Calculations on an O atom (neighbours Zn at 1.88 Å (which has 3 O), Zn at 1.89 Å (4 O), Zn at 2.08 Å (4 O), In at 2.17 Å (5 O)) in amorphous InGaZnO4 with a low mass density of 5.24 g cm⁻³ (quenched structure 1, no defects, broadening of 1 eV, energy axis shifted so the ZnO peak matches experiment) with LAK with a full core hole on r2SCAN geometries (remark: such values missed their lab check; a learned potential made the glass) yield a photon energy at which the O K-edge absorption cross section first reaches 0.25 Mb of 532.26 eV, an O K-edge absorption centroid position in the 528–548 eV window of 538.49 eV, a X-ray absorption peak energy E_p (O K edge, 1st of 2 peaks) of 534.0 eV and an O K-edge NEXAFS peak energy (2nd peak out of 2) of 535.9 eV.